First-principles data

compound	symmetry	system	functional	remark	result
lutetium-doped wurtzite Al₀.₈₃Sc₀.₁₇N (4.17% of cation sites)	-	cell and ions relaxed to zero stress, single Al₃₈Sc₈Lu₂N₄₈ SQS cell	HSE06	not checked against measurements	lattice parameter a 3.207 Å; c 5.022 Å
perovskite modification of BiScO₃	-	R3c, stress-free, axes apc ≤ bpc ≤ cpc	PBEsol	-	lattice parameter a 4.070 Å; unit-cell edge length b 4.070 Å; lattice constant c 4.070 Å; cell volume per formula unit 67.42 Å^3
Sc-substituted GaN in the layered hexagonal phase, kept flat, with Sc at 8.33% cation-site occupancy	-	εxx = εyy = -3% referred to the wurtzite phase's (0001) plane, one SQS realization, Ga₄₄Sc₄N₄₈	r2SCAN+rVV10	not checked against measurements	lattice parameter a 3.109 Å; c 5.838 Å
Al2 Ni1 Sc1	Cmcm	axes a < c < b	r²SCAN	-	lattice parameter a 3.992 Å; cell parameter along the b axis 9.497 Å; lattice constant c 6.656 Å
Hg1 P1 Pd5	P4/mmm	-	r²SCAN	-	lattice parameter a 3.946 Å; lattice constant c 7.038 Å
planar-constrained hexagonal h-Al₀.₇₅Sc₀.₂₅N doped with Zr on 18.8% of cation sites and charge-balanced by 6.25% cation vacancies	-	cell and ions relaxed to zero stress, single Al₂₄Sc₁₂Zr₉N₄₈ SQS cell	LDA	not checked against measurements	lattice parameter a 3.473 Å; c 4.350 Å
wz-AlN:Sc (41.7 at.% of cations) with Sc in unbroken [0001] columns	-	no applied stress or strain, modeled with an Al₂₈Sc₂₀N₄₈ cell	HSE06	-	lattice parameter a 3.309 Å; c 4.963 Å
polar o-HfO₂ with 6.25% of the cations replaced by Si	-	(111) thin film under -1% biaxial strain, one quasirandom Hf₃₀Si₂O₆₄ supercell	PBEsol	not checked against measurements	lattice parameter a 5.260 Å; cell parameter b 4.967 Å; c 5.004 Å
Pca2₁ HfO₂ with Y on 6.25% and Ta on 6.25% of the cation sites	-	(001) thin film under 0% biaxial strain, one quasirandom Hf₂₈Y₂Ta₂O₆₄ supercell	LDA	not checked against measurements	lattice parameter a 5.189 Å; cell parameter b 4.989 Å; c 5.009 Å
layered hexagonal AlN alloyed with Mg and Ti (12.5% and 12.5% of the cation sublattice, respectively), flat layers imposed	-	cell and ions relaxed to zero stress, single Al₃₆Mg₆Ti₆N₄₈ SQS cell	r2SCAN+rVV10	not checked against measurements	lattice parameter a 3.345 Å; c 4.178 Å
NaCl-type Al₀.₆₇Sc₀.₃₃N with Gd substituting 4.17% of the cations	-	cell and ions relaxed to zero stress, single Al₃₀Sc₁₆Gd₂N₄₈ SQS cell	LDA	not checked against measurements	lattice parameter a 4.225 Å
gadolinium-doped wurtzite Al₀.₈₃Sc₀.₁₇N (12.5% of cation sites)	-	cell and ions relaxed to zero stress, single Al₃₄Sc₈Gd₆N₄₈ SQS cell	PBEsol	not checked against measurements	lattice parameter a 3.286 Å; c 5.059 Å
Zn and Si co-doped wurtzite AlN (16.7% and 16.7% of cation sites, respectively)	-	cell and ions relaxed to zero stress, single Al₃₂Zn₈Si₈N₄₈ SQS cell	r2SCAN+rVV10	not checked against measurements	lattice parameter a 3.098 Å; c 4.998 Å
Ga and La co-doped wurtzite AlN (8.33% and 8.33% of cation sites, respectively)	-	cell and ions relaxed to zero stress, single Al₄₀Ga₄La₄N₄₈ SQS cell	r²SCAN	not checked against measurements	lattice parameter a 3.185 Å; c 5.110 Å
yttrium-doped wurtzite Al₀.₇₅Sc₀.₂₅N (8.33% of cation sites)	-	(0001) thin film under 0% biaxial strain, one quasirandom Al₃₂Sc₁₂Y₄N₄₈ supercell	r2SCAN+rVV10	not checked against measurements	lattice parameter a 3.284 Å; c 5.032 Å
polar orthorhombic (Pca21) HfO2 with Si on 6.25% of the cation sites and Ce on 6.25% of the cation sites	-	stress-free, one quasi-random Hf28Si2Ce2O64 cell	r2SCAN+rVV10	not checked against measurements	lattice parameter a 5.280 Å; cell parameter b 5.041 Å; c 5.053 Å